Simulation summary

At the HSE12s level, Ta2SiP (P4mm) shows a density of states within about 0.2 eV of the Fermi level of 0.395 states/eV per atom and a mean Fermi velocity of 5.497 10⁵ m/s. At the r2SCAN level, TaWMoSi6 (Fmm2) shows a density of states within about 0.2 eV of the Fermi level of 0.262 states/eV per atom. At the PBEsol level, Ta3Ru4Cu (Pmmm) shows a density of states within about 0.2 eV of the Fermi level of 0.358 states/eV per atom. According to PBEsol, Ti3MoRh2 (P4/mmm) (on the lattice of Ti3MoCu2) has a density of states within about 0.2 eV of the Fermi level of 0.698 states/eV per atom, a Drude plasma energy (mean over directions) of 4.343 eV, a Drude plasma energy (in the basal plane) of 4.620 eV, a Drude plasma energy (along c) of 3.728 eV, a resistivity times mean free path, ρλ (mean over directions) of 11.11 10⁻¹⁶ Ω m² and a resistivity times mean free path, ρλ (in the basal plane) of 9.409 10⁻¹⁶ Ω m².